formula  theory  remark  result
scission of surface-bound Mo(CH$_3$)Cl$_3$ into surface-bound MoCl$_3$ and CH$_3$ on Mo(111)  harmonic transition-state theory on optB88-vdW//rev-vdW-DF2  the same calculation in rev-vdW-DF2 missed its lab check on barriers; only an estimate, as no saddle converged; further bonds break past the saddle  log10 of the forward rate constant in s⁻¹ at 200 °C 13.0; log10 of the forward rate constant in s⁻¹ at 300 °C 13.1; log10 of the forward rate constant in s⁻¹ at 400 °C 13.1; log₁₀(k_−1/s⁻¹), reverse step, per site with θ = 1 for each reacting adsorbate, T = 300 °C 7.0
c-[C(C(C)(CH))CHCHC(CH$_2$)CHCH]* → c-[C(C(C)$_2$)CHCHC(CH$_2$)CHCH]* + H* on Ru(0001)  harmonic transition-state theory on rev-vdW-DF2  this method missed its lab check on barriers  log10 of the forward rate constant in s⁻¹ at 200 °C 9.3; log10 of the forward rate constant in s⁻¹ at 300 °C 10.0; log10 of the forward rate constant in s⁻¹ at 400 °C 10.5; log₁₀(k_−1/s⁻¹), reverse step, per site with θ = 1 for each reacting adsorbate, T = 300 °C 8.2
reaction Al(CH3CH(CH2)CH3)(Cp)* → Al(Cp)* + CH3CH(CH2)CH3* on Al-terminated γ-TiAl(110)  harmonic transition-state theory on r²SCAN+rVV10//rev-vdW-DF2  the same calculation in rev-vdW-DF2 missed its lab check on barriers; no saddle, as the path falls straight to the products; the slab's lower magnetic state isn't used  log10 of the forward rate constant in s⁻¹ at 200 °C 12.0; log10 of the forward rate constant in s⁻¹ at 300 °C 12.1; log10 of the forward rate constant in s⁻¹ at 400 °C 12.2; log₁₀(k_−1/s⁻¹), reverse step, per site with θ = 1 for each reacting adsorbate, T = 300 °C 10.8
dissociation of adsorbed SiHI into adsorbed SiI and H on the Co/Si-terminated CoSi(100) surface  harmonic transition-state theory on optB88-vdW//rev-vdW-DF2  the same calculation in rev-vdW-DF2 missed its lab check on barriers; a bond is so stretched that an adsorbate may be little more than its pieces  log10 of the forward rate constant in s⁻¹ at 200 °C 12.0; log10 of the forward rate constant in s⁻¹ at 300 °C 12.2; log10 of the forward rate constant in s⁻¹ at 400 °C 12.3
reaction Rh(Cp)* + H* → Rh* + CpH* on Rh(111)  harmonic transition-state theory on RPBE//rev-vdW-DF2  the path may rise further; a lower path, on which other bonds change too, may exist; only an estimate, as no saddle converged  log10 of the forward rate constant in s⁻¹ at 200 °C, per site at unit coverages -6.5; log10 of the forward rate constant in s⁻¹ at 300 °C, per site at unit coverages -3.0; log10 of the forward rate constant in s⁻¹ at 400 °C, per site at unit coverages -0.6; log₁₀(k_−1/s⁻¹), reverse step, per site with θ = 1 for each reacting adsorbate, T = 300 °C 9.4
the reaction AlHF* → AlH* + F* on Ir(111)  harmonic transition-state theory on r²SCAN+rVV10//rev-vdW-DF2  the same calculation in rev-vdW-DF2 missed its lab check on barriers; a bond is so stretched that an adsorbate may be little more than its pieces  log10 of the forward rate constant in s⁻¹ at 200 °C -14.2; log10 of the forward rate constant in s⁻¹ at 300 °C -9.4; log10 of the forward rate constant in s⁻¹ at 400 °C -6.1
C5H5* → cyclo[CCHCHCHCH]* + H* on Co/Si-terminated CoSi$_2$(110)  harmonic transition-state theory on optB88-vdW//rev-vdW-DF2  the same calculation in rev-vdW-DF2 missed its lab check on barriers  log10 of the forward rate constant in s⁻¹ at 200 °C 1.6; log10 of the forward rate constant in s⁻¹ at 300 °C 3.8; log10 of the forward rate constant in s⁻¹ at 400 °C 5.3; log₁₀(k_−1/s⁻¹), reverse step, per site with θ = 1 for each reacting adsorbate, T = 300 °C 5.2
dissociation of adsorbed AlH$_2$ into adsorbed AlH and H on the Al/Ni-terminated NiAl(110) surface  harmonic transition-state theory on r²SCAN+rVV10//rev-vdW-DF2  the same calculation in rev-vdW-DF2 missed its lab check on barriers  log10 of the forward rate constant in s⁻¹ at 200 °C 12.4; log10 of the forward rate constant in s⁻¹ at 300 °C 12.6; log10 of the forward rate constant in s⁻¹ at 400 °C 12.7; log₁₀(k_−1/s⁻¹), reverse step, per site with θ = 1 for each reacting adsorbate, T = 300 °C 11.2
the reaction AlH2* + CuI* → AlH2I* + Cu* on Al-terminated θ-CuAl2(001)  harmonic transition-state theory on optB88-vdW//rev-vdW-DF2  the same calculation in rev-vdW-DF2 missed its lab check on barriers; the surface itself rearranges  log10 of the forward rate constant in s⁻¹ at 200 °C, per site at unit coverages 7.1; log10 of the forward rate constant in s⁻¹ at 300 °C, per site at unit coverages 8.0; log10 of the forward rate constant in s⁻¹ at 400 °C, per site at unit coverages 8.6; log₁₀(k_−1/s⁻¹), reverse step, per site with θ = 1 for each reacting adsorbate, T = 300 °C 10.5
the reaction Al(Cp)* → Al* + (Cp)* on Al/Ir-terminated IrAl(110)  harmonic transition-state theory on rev-vdW-DF2  this method missed its lab check on barriers  log10 of the forward rate constant in s⁻¹ at 200 °C 0.1; log10 of the forward rate constant in s⁻¹ at 300 °C 2.2; log10 of the forward rate constant in s⁻¹ at 400 °C 3.6; log₁₀(k_−1/s⁻¹), reverse step, per site with θ = 1 for each reacting adsorbate, T = 300 °C 7.1; base-10 logarithm of the reactive sticking coefficient at 300 °C 0.0
the reaction Ta(NH3)Cl* → TaCl* + NH3* on N-terminated ε-TaN(10-11)  harmonic transition-state theory on optB88-vdW//rev-vdW-DF2  the same calculation in rev-vdW-DF2 missed its lab check on barriers  log10 of the forward rate constant in s⁻¹ at 200 °C 7.1; log10 of the forward rate constant in s⁻¹ at 300 °C 8.0; log10 of the forward rate constant in s⁻¹ at 400 °C 8.7; log₁₀(k_−1/s⁻¹), reverse step, per site with θ = 1 for each reacting adsorbate, T = 300 °C 4.4
SiClN(C(CH$_3$)(NCH$_3$))(CH$_3$)* → SiN(C(CH$_3$)(NCH$_3$))(CH$_3$)* + Cl* on Si-terminated RhSi(011) (MnP-type, b < a < c)  harmonic transition-state theory on optB88-vdW//rev-vdW-DF2  the same calculation in rev-vdW-DF2 missed its lab check on barriers; the saddle has no imaginary mode on a rigid slab  log10 of the forward rate constant in s⁻¹ at 200 °C 9.2; log10 of the forward rate constant in s⁻¹ at 300 °C 9.7; log10 of the forward rate constant in s⁻¹ at 400 °C 10.1; log₁₀(k_−1/s⁻¹), reverse step, per site with θ = 1 for each reacting adsorbate, T = 300 °C 8.8
CH$_3$CHCHC(ads) → CH$_3$CCHC(ads) + H(ads) on the Co(0001) surface  harmonic transition-state theory on RPBE//rev-vdW-DF2  -  log10 of the forward rate constant in s⁻¹ at 200 °C 8.0; log10 of the forward rate constant in s⁻¹ at 300 °C 9.0; log10 of the forward rate constant in s⁻¹ at 400 °C 9.6; log₁₀(k_−1/s⁻¹), reverse step, per site with θ = 1 for each reacting adsorbate, T = 300 °C 8.8
the reaction Ta((CH3)3CN)* → Ta* + (CH3)3CN* on Si-terminated TaSi2(10-12)  harmonic transition-state theory on r²SCAN+rVV10//rev-vdW-DF2  the same calculation in rev-vdW-DF2 missed its lab check on barriers  log10 of the forward rate constant in s⁻¹ at 200 °C -0.4; log10 of the forward rate constant in s⁻¹ at 300 °C 1.9; log10 of the forward rate constant in s⁻¹ at 400 °C 3.6; log₁₀(k_−1/s⁻¹), reverse step, per site with θ = 1 for each reacting adsorbate, T = 300 °C 9.6
the reaction SiH* → H* + Si* on Ni/Si-terminated NiSi(111)  harmonic transition-state theory on rev-vdW-DF2  this method missed its lab check on barriers  log10 of the forward rate constant in s⁻¹ at 200 °C 7.5; log10 of the forward rate constant in s⁻¹ at 300 °C 8.5; log10 of the forward rate constant in s⁻¹ at 400 °C 9.2; log₁₀(k_−1/s⁻¹), reverse step, per site with θ = 1 for each reacting adsorbate, T = 300 °C 6.0
the reaction SiH2I2* → SiHI2* + H* on Cu(111)  harmonic transition-state theory on rev-vdW-DF2  this method missed its lab check on barriers; an adsorbate has partly split; the barrier may be far too high, as the path may not begin at the reactant's lowest pose; it probably has a faster way to split; only an estimate, as no saddle converged; a reactant or product has no intact minimum  log10 of the forward rate constant in s⁻¹ at 200 °C 7.8; log10 of the forward rate constant in s⁻¹ at 300 °C 8.7; log10 of the forward rate constant in s⁻¹ at 400 °C 9.4
the reaction Sc(C2H5)I2* → ScI2* + C2H5* on Al/Sc-terminated Al3Sc(111)  harmonic transition-state theory on RPBE//rev-vdW-DF2  -  log10 of the forward rate constant in s⁻¹ at 200 °C 6.6; log10 of the forward rate constant in s⁻¹ at 300 °C 7.7; log10 of the forward rate constant in s⁻¹ at 400 °C 8.4; log₁₀(k_−1/s⁻¹), reverse step, per site with θ = 1 for each reacting adsorbate, T = 300 °C 9.7
cyclo[CH(SiH$_3$)CHCHCHCH](a) → cyclo[CH(SiH$_2$)CHCHCHCH](a) + H(a) step on a NiSi$_2$(111) slab with Si termination  harmonic transition-state theory on RPBE//rev-vdW-DF2  -  log10 of the forward rate constant in s⁻¹ at 200 °C -4.7; log10 of the forward rate constant in s⁻¹ at 300 °C -1.8; log10 of the forward rate constant in s⁻¹ at 400 °C 0.3; log₁₀(k_−1/s⁻¹), reverse step, per site with θ = 1 for each reacting adsorbate, T = 300 °C -4.0; base-10 logarithm of the reactive sticking coefficient at 300 °C -18.8
NH$_3$* + Cl* → NH$_2$* + HCl* on Al-terminated RuAl(100)  harmonic transition-state theory on r²SCAN+rVV10//rev-vdW-DF2  the same calculation in rev-vdW-DF2 missed its lab check on barriers; a lower minimum lies just before the saddle  log10 of the forward rate constant in s⁻¹ at 200 °C, per site at unit coverages -5.2; log10 of the forward rate constant in s⁻¹ at 300 °C, per site at unit coverages -2.1; log10 of the forward rate constant in s⁻¹ at 400 °C, per site at unit coverages 0.0
the reaction CNH* → CN* + H* on Si-terminated C54-TiSi2(111)  harmonic transition-state theory on rev-vdW-DF2  this method missed its lab check on barriers; the surface itself rearranges  log10 of the forward rate constant in s⁻¹ at 200 °C 4.1; log10 of the forward rate constant in s⁻¹ at 300 °C 5.7; log10 of the forward rate constant in s⁻¹ at 400 °C 6.9; log₁₀(k_−1/s⁻¹), reverse step, per site with θ = 1 for each reacting adsorbate, T = 300 °C 4.3
reaction Ti(NH2)CpCl* → TiCp(NH)Cl* + H* on N/Ti-terminated TiN(100)  harmonic transition-state theory on RPBE//rev-vdW-DF2  -  log10 of the forward rate constant in s⁻¹ at 200 °C 2.5; log10 of the forward rate constant in s⁻¹ at 300 °C 4.2; log10 of the forward rate constant in s⁻¹ at 400 °C 5.5; log₁₀(k_−1/s⁻¹), reverse step, per site with θ = 1 for each reacting adsorbate, T = 300 °C 6.6
elementary step CH$_3$NH* + * → CH$_3$* + NH* on Si-terminated NbSi$_2$(10-12)  harmonic transition-state theory on rev-vdW-DF2  this method missed its lab check on barriers; the surface itself rearranges  log10 of the forward rate constant in s⁻¹ at 200 °C -8.5; log10 of the forward rate constant in s⁻¹ at 300 °C -4.6; log10 of the forward rate constant in s⁻¹ at 400 °C -1.8; log₁₀(k_−1/s⁻¹), reverse step, per site with θ = 1 for each reacting adsorbate, T = 300 °C -11.6
bond cleavage in Mo(NH$_2$)Br* yielding Mo(NH$_2$)* and Br* on the Mo/N-terminated (001) facet of β-phase Mo$_2$N  harmonic transition-state theory on RPBE//rev-vdW-DF2  the program warned about an electronic state  log10 of the forward rate constant in s⁻¹ at 200 °C 5.7; log10 of the forward rate constant in s⁻¹ at 300 °C 6.9; log10 of the forward rate constant in s⁻¹ at 400 °C 7.8
surface reaction Al(C2H5)3Cl(ads) + RhCl2(ads) → Al(C2H5)2Cl(ads) + Rh(C2H5)Cl2(ads) on Al/Rh-terminated RhAl(110)  harmonic transition-state theory on r²SCAN+rVV10//rev-vdW-DF2  the same calculation in rev-vdW-DF2 missed its lab check on barriers; the saddle is only one stage's, and another may be higher; DFT didn't follow the whole path  log10 of the forward rate constant in s⁻¹ at 200 °C, per site at unit coverages 5.1; log10 of the forward rate constant in s⁻¹ at 300 °C, per site at unit coverages 6.6; log10 of the forward rate constant in s⁻¹ at 400 °C, per site at unit coverages 7.6; log₁₀(k_−1/s⁻¹), reverse step, per site with θ = 1 for each reacting adsorbate, T = 300 °C 0.4